First-principles data

According to HSE06-D3//r2SCAN+rVV10, atomic H adsorbed on fluorinated bixbyite Y2O3(111), with 3.1 bridging F per nm² (coverage of 0.52 × 10¹⁴ cm⁻²) (remark: not checked against measurements) has an adsorption energy (negative if bound) of -1.27 eV and an adsorption energy (against half a free H2 molecule) of 1.00 eV.
At the r2SCAN-D4//ωB97X-D3(BJ) level, the gas-phase dissociative electron attachment e⁻ + IrOBr → IrBr⁻ + O (remark: not checked against measurements; a ground state's spin is unsure) shows a thermochemical threshold energy at 0 K of 3.44 eV.
According to harmonic transition-state theory on optB88-vdW//rev-vdW-DF2, *BF3 → *BF2 + *F over W(110) (remark: the same calculation in rev-vdW-DF2 missed its lab check on barriers) has a log10 of the forward rate constant in s⁻¹ (200 °C) of 10.1, a log10 of the forward rate constant in s⁻¹ (300 °C) of 10.7, a log10 of the forward rate constant in s⁻¹ (400 °C) of 11.0, a log10 of the backward rate constant in s⁻¹ (300 °C, per site at unit coverages) of 10.6 and a log10 of the reaction probability per collision from the gas (300 °C) of -0.5.
At the DFT (r2SCAN) level, an In atom (bonded to 7 O at 2.05 to 2.56 Å) in amorphous oxide of In and Ga in the atomic ratio 1:2 (quenched sample no. 1, free of defects) (remark: such values missed their lab check, which had only other elements; a learned potential made the glass; the sign means little, as η is near 1) shows a quadrupole coupling C_Q of ¹¹⁵In of -156 MHz and a field-gradient asymmetry η of 0.92.
According to r2SCAN+rVV10, Hf(OiPr)4 adsorbed on amorphous SiO2 with 4.1 OH per nm² (coverage 0.34 per nm², reacted: split into HfC9H21O3 (on O) and C3H7O (on Si), 1 Hf-O bond opened) (remark: this method missed its lab check; one small patch, and a learned potential made the glass; counts from the monomer, though the vapour can be largely dimers; the surface is metastable, as it has a lower form; other products may be lower) has a reactive adsorption energy from the gas (negative if exothermic) of -1.93 eV.
According to hybrid DFT (HSE06), Si-site Y in beta-Si3N4 [No. 176] (charge -2, spin 1/2, about Cs symmetry, nucleus: Si with 4 N at 1.70 to 1.74 Å, 5.29 Å from the atom with the most spin, mean of 2 alike) (remark: this charge is never the stable one; the isotropic part lacks core polarization) has a principal ²⁹Si hyperfine value (smallest in size) of -8.47 MHz, a principal ²⁹Si hyperfine value (middle in size) of -8.89 MHz and a principal ²⁹Si hyperfine value (largest in size) of -11.0 MHz.
At the rev-vdW-DF2 + harmonic transition-state theory level, out-diffusion of oxygen at the (111) face of rhodium (3 O* per cell, areal density 5.3 nm⁻², weakest-binding O emerging from its minimum-energy site ≤ 2.15 Å deep to its minimum-energy surface site, other O* staying adsorbed) (remark: not checked against measurements) shows a log10 of the rate constant in s⁻¹ (200 °C) of 11.9, a log10 of the rate constant in s⁻¹ (300 °C) of 12.1 and a log10 of the rate constant in s⁻¹ (400 °C) of 12.2.
According to HSE06 on r2SCAN geometries, an O atom (bonded to 2 In and 1 Zn; to 3 In without the defect; 3.90 Å from the defect) at an O vacancy (charge +2; the missing O was bonded to 2 In and 1 Zn; nearest metals Zn at 2.0 Å, In at 2.3 Å, In at 2.6 Å, Ga at 3.2 Å and Zn at 3.3 Å) in amorphous In-Ga-Zn oxide (In:Ga:Zn = 3:1:2) (remark: such values missed their lab check; a learned potential made the glass; the sign means little, as η is near 1) has a quadrupole coupling C_Q of ¹⁷O of -4.37 MHz.
According to r2SCAN+rVV10 with its own Born charges and ε∞, rutile TiO2 ((111) film clamped to the lattice of MoO2, space group C2/c, the ideal rutile cell's axes a ≤ b, single domain at 0 K and fixed strain) (remark: this method missed its lab check; undoped rutile TiO2 comes out much too soft) has a static permittivity along a of 68.3, a static permittivity along b of 68.3 and a static permittivity along c of 142.
At the LAK ΔSCF on r2SCAN geometries level, a Hf atom (bonded to 6 O at 2.05 to 2.19 Å; 3.0 Å from the defect's centre; 2.9 Å into the amorphous HfO2 from the electrode's outer plane) at an N vacancy (in the electrode's outer plane) in a stack of TiN(001)/a-HfO2/TiN(001) stack with 5.2 extra O atoms per nm² (remark: atoms' shifts narrowly missed their lab check; one small model of the interface; the stack has a lower, rebuilt form; atoms move off their sites; the frozen core made Hf's shifts 21% too large in test molecules) shows a core-level Hf 4f binding-energy shift (relative to the same atom without the defect) of -0.05 eV.
According to r2SCAN+rVV10//rev-vdW-DF2, the reaction MoCp(CO)2(NO)* → Mo(CO)2(NO)* + (Cp)* on Mo(110) (remark: the same calculation in rev-vdW-DF2 missed its lab check; it probably has a faster way to split; DFT didn't follow the whole path) has an activation barrier from the adsorbed reactant of 2.89 eV and an energy of the transition state relative to the gas-phase reactant of -3.88 eV.
At the harmonic transition-state theory on r2SCAN+rVV10//rev-vdW-DF2 level, the reaction AlH(N(CH3)3)* → Al(N(CH3)3)* + H* on Al/Rh-terminated RhAl(110) (remark: the same calculation in rev-vdW-DF2 missed its lab check on barriers) shows a log10 of the forward rate constant in s⁻¹ (200 °C) of 13.0, a log10 of the forward rate constant in s⁻¹ (300 °C) of 13.1, a log10 of the forward rate constant in s⁻¹ (400 °C) of 13.1 and a log10 of the backward rate constant in s⁻¹ (300 °C, per site at unit coverages) of 11.1.
At the optB88-vdW//r2SCAN+rVV10 level, the reaction O-H* + HfCp2Me2 → O-Hf(C5H5)2Me* + CH4 (HfCp2Me2 = bis(cyclopentadienyl)dimethylhafnium) at a full inhibitor layer of aniline (bound by aniline + OH* → C6H6N* + H2O; 4.2 per nm²), less one molecule per cell, on amorphous HfO2 surface with an OH density of 6.7 nm⁻² (supercell area of 1.19 nm²) (remark: not checked against measurements; a surface atom is drawn up, over an unknown barrier; one patch of a glass that a learned potential made) shows a reaction energy (from the separated reactants to the adsorbed products) of -0.92 eV and a reaction energy (from the separated reactants to the separated products) of -0.98 eV.
According to harmonic transition-state theory on optB88-vdW//rev-vdW-DF2, SiH3SiH2* → SiH3* + SiH2* on Si-terminated Mo5Si3(110) (remark: the same calculation in rev-vdW-DF2 missed its lab check on barriers) has a log10 of the forward rate constant in s⁻¹ (200 °C) of 5.0, a log10 of the forward rate constant in s⁻¹ (300 °C) of 6.1, a log10 of the forward rate constant in s⁻¹ (400 °C) of 6.9 and a log10 of the backward rate constant in s⁻¹ (300 °C, per site at unit coverages) of 1.5.
At the B3LYP-D4/C-PCM level, the first intermediate in silicon nitride etching by aqueous H3PO4, modeled as Si-N cleavage in the Si(NH2)2F-NHSiH3 cluster (no further explicit waters, etchant at 1 mol/L, associative path; at this point: adduct) shows a Si-N distance (bond to the leaving group) of 1.711 Å, a Si-O distance (new bond) of 1.722 Å and an angle between the new bond and the bond to the leaving group of 119 degrees.
At the RPBE//r2SCAN+rVV10 level, the reaction Al* + 3 F* + 3 HBr(g) → AlBr3(g) + 3 HF(g) at the added Al atom (originally bonded to 5 F) on α-AlF3(01-12) with one added AlF3 unit (1.92 nm² cell) (remark: r2SCAN+rVV10 missed its lab check on which materials etch) shows an overall reaction energy per atom removed of 2.41 eV.
According to PBEsol on HSE06 geometries, a complex of a N vacancy and a Si vacancy in sinoite (Si2N2O) (charge 0, spin 1/2, about C1 symmetry, nucleus: Si with 2 O at 1.64 to 1.66 Å and 2 N at 1.76 to 1.80 Å, part of the defect, 3.3 Å from the atom with the most spin) (remark: the isotropic part lacks core polarization) has an isotropic ²⁹Si hyperfine coupling a of 0.39 MHz and an axial ²⁹Si hyperfine coupling b (A∥ = a + 2b) of -0.31 MHz.
At the hybrid DFT (HSE06) level, O vacancy with added F near the amorphous Al2O3/amorphous In3GaZn2O8 interface (d_int = 5.2 Å (in a-Al2O3, from interface #1)) (remark: one site in one model; a nearby site is lower; a lower state of another sort isn't counted; a lower structure may be missing; not checked against measurements) shows a binding energy (positive if bound) relative to a free F atom (Fermi level at the VBM of amorphous In3GaZn2O8) of 3.29 eV, a binding energy (positive if bound) relative to a free F atom (Fermi level at mid-gap of amorphous In3GaZn2O8) of 4.42 eV and a binding energy (positive if bound) relative to a free F atom (Fermi level at the CBM of amorphous In3GaZn2O8) of 5.55 eV.
At the transition-state theory on r2SCAN-D4//PBE0-D3(BJ) level, the gas-phase reaction Ru(EtCp)Me(CO)2 + H2 → RuHMe(CO)2 + EtCpH (remark: not checked against measurements; the saddle lies below the separated products; oxidative addition wasn't searched) shows a log10 of the rate per molecule in s⁻¹ under 100 Pa of the co-reactant (200 °C) of -18.3, a log10 of the rate per molecule in s⁻¹ under 100 Pa of the co-reactant (300 °C) of -14.4 and a log10 of the rate per molecule in s⁻¹ under 100 Pa of the co-reactant (400 °C) of -11.6.
At the PBE0-D3(BJ)//ωB97X-D3(BJ) level, the gas-phase oxidative addition Rh(EtCp) + SiH2Cl2 → Rh(SiH2Cl)(EtCp)Cl (remark: the same calculation in ωB97M-V missed its lab check on transition metals' reaction enthalpies) shows a reaction enthalpy at 298 K of -187.0 kJ/mol.
At the RPBE level, pseudomorphic V/Rh(100) (remark: the same calculation in r2SCAN+rVV10 missed its lab check on wetting) shows an energy per atom to add monolayer 1 from the unstrained bulk metal (negative if it wets) of -0.06 eV, a change in surface energy from the first monolayer, against the bulk metal of -0.12 J/m², a binding energy per atom of the first monolayer against free atoms (positive if bound) of 4.89 eV and an energy per atom to bury the first monolayer under the substrate's top layer of -1.18 eV.
According to scalar-relativistic MP2, the Na + La system (two neutral atoms in free space) (lowest state identified, spin-unrestricted SCF) (remark: unlike r2SCAN's) has a net number of unpaired spins (0.8 Å apart) of 2 and a net number of unpaired spins (1.1 Å apart) of 2.
At the r2SCAN + T-matrix and Boltzmann transport level, Se on C's site in 4H-SiC [P63mc] (4H polytype, hexagonal (h) C site, neutral, 1e20 defects/cm³, averaged over directions) (remark: this method missed its lab check) shows a lattice thermal conductivity at 300 K (free paths limited by boundaries to 20 nm) of 23.3 W/(m K), a lattice thermal conductivity at 300 K (free paths limited by boundaries to 100 nm) of 46.1 W/(m K) and a lattice thermal conductivity at 300 K (free paths limited by boundaries to 1000 nm) of 77.8 W/(m K).
According to ωB97M-V//ωB97X-D3(BJ), gaseous VOF (name: fluorooxovanadium) has a V 4s share of the extra electron's orbital in the relaxed anion of 57 %, a V 3d share of the extra electron's orbital in the relaxed anion of 24 %, a O 2p share of the extra electron's orbital in the relaxed anion of 6 %, a share of the extra electron's orbital in the relaxed anion that lies outside the free atoms' occupied shells of 12 % and a root-mean-square radius of the extra electron's orbital in the relaxed anion of 1.9 Å.